r2SCAN+SOC predicts that Ag1 Al1 In1 Zr1 [Pmmm] (in the unit cell of ZrZnInAl) has an electronic density of states near the Fermi level (within about 0.2 eV) of 0.350 states/eV per atom and an average v_F of 6.197 10⁵ m/s.